DFT results

According to rev-vdW-DF2, CH3CH2C(C)O adsorbed on Mo(321) (remark: this method missed its lab check) has a formation energy (against CH4(g), H2O(g) and H2(g)) of 1.64 eV.
According to r²SCAN, a substitutional nitrogen impurity (N_O) in low-density (5.24 g cm⁻³) amorphous InGaZnO₄ (E_F at the CB minimum, chemical potentials set to half the N₂ and O₂ energies, oxygen site previously 1.91 Å from Ga, 1.95 Å from Zn and 2.17 Å from In) (remark: a learned potential made the glass; not checked against measurements, and a related check on crystals missed; one site in one model) has a formation energy (charge -1) of 3.59 eV.
According to rev-vdW-DF2, cyclic surface species [C(CH(CH₂)(CH₃))CHCHC(CH₃)CHCH] on Ru(101̄5) (remark: this method missed its lab check) has a formation energy (against CH4(g) and H2(g)) of 5.97 eV.
At the optB88-vdW//rev-vdW-DF2 level, adsorbed cyclo-CH₂CH₂CHCHCH₂CHCHCH on the (211) surface of rhodium (remark: the same calculation in rev-vdW-DF2 missed its lab check) shows a formation energy (against CH4(g) and H2(g)) of 5.61 eV.
At the rev-vdW-DF2 level, the Si-terminated C49-TiSi₂(021) slab (cell edges a < c < b) with adsorbed COOH (remark: this method missed its lab check) shows a formation energy (against H2O(g), CH4(g) and H2(g)) of 1.06 eV.
At the r²SCAN level, the fluorine-on-oxygen substitutional defect in Ga₂O₃ (amorphous) (relative to half a molecule each of F₂ and O₂, electron chemical potential at the CBM, O site originally bonded to Ga at 1.85, 1.85 and 1.96 Å) (remark: a learned potential made the glass; not checked against measurements; one site in one model; the ion has left its site, so it's more like an interstitial near a neutral vacancy) shows a formation energy (charge -1) of -0.25 eV.
At the rev-vdW-DF2 level, PH2 adsorbed on Ru/Si-terminated CsCl-type RuSi(110) (remark: this method missed its lab check) shows a formation energy (against PH3(g) and H2(g)) of -1.40 eV.
According to rev-vdW-DF2, CH3CCHC(CH3)O adsorbed on Si-terminated CoSi2(111) (remark: this method missed its lab check) has a formation energy (against CH4(g), H2O(g) and H2(g)) of 4.35 eV.
According to HSE06, a-In₂O₃ with interstitial F (fluoride site at q = -1, F–In bond lengths 2.20 and 2.31 Å, Fermi level at the CBM, referenced to ½F₂) (remark: a learned potential made the glass; not checked against measurements; one site in one model) has a formation energy (charge -1) of -2.81 eV.
According to rev-vdW-DF2, the SiF₃/MoSi₂(112) adsorption system (tetragonal phase, Si-terminated, 7.3 Si/nm² preadsorbed) (A = 1.24 nm²) (remark: this method missed its lab check on clean surfaces; the surface itself rearranges; the layer rearranges into a lower form than its reference; the search may have missed a lower arrangement of the layer) has a formation energy (against HF(g), SiH4(g) and H2(g)) of -4.51 eV and a change in adsorption energy from the clean surface (positive if weaker) of 0.11 eV.
According to r2SCAN+rVV10//rev-vdW-DF2, atomic H adsorbed on Si-terminated MnP-type RhSi(011) (axes b < a < c) (remark: the same calculation in rev-vdW-DF2 missed its lab check) has a formation energy (against H2(g)) of -0.37 eV.
At the RPBE//rev-vdW-DF2 level, atomic H adsorbed on Ir(111) precovered with 1.9 (MeCp) per nm² (A = 1.61 nm²) (remark: the same calculation in rev-vdW-DF2 missed its lab check on clean surfaces) shows a formation energy (against H2(g)) of -0.29 eV.
According to r2SCAN+rVV10//rev-vdW-DF2, Mo(HBr)NBr bound to the (001) face of β-Mo₂N terminated by both molybdenum and nitrogen (remark: the same calculation in rev-vdW-DF2 missed its lab check; some starts fell apart, so it may be short-lived) has a formation energy (against Mo(s), HBr(g), NH3(g) and H2(g)) of -1.90 eV.
According to optB88-vdW//rev-vdW-DF2, SiI adsorbed on the Si-terminated NbSi₂(101̄2) surface (remark: the same calculation in rev-vdW-DF2 missed its lab check; a pose with a barely broken bond is lower; some starts fell apart, so it may be short-lived) has a formation energy (against SiH4(g), HI(g) and H2(g)) of -1.65 eV.
At the rev-vdW-DF2 level, the CH₃CH(CH₂)OH/Cu(111) adsorption system (remark: this method missed its lab check) shows a formation energy (against CH4(g), H2O(g) and H2(g)) of 2.62 eV.
According to HSE06, amorphous indium zinc oxide (In:Zn = 1:2) with self-trapped holes forming a peroxide defect of charge +2 (mean of sites at the valence band edge, Fermi level at the conduction band edge, with respect to the perfect film) (remark: a learned potential made the glass; not checked against measurements, and a related check on crystals missed) has a formation energy (charge +2) of 2.76 eV.